{"compound": "WHfO5", "space_group": "Pmc21, #26", "method": "PBEsol", "average ε_∞": 3.811, "polarization-averaged long-wavelength refractive index": 1.952}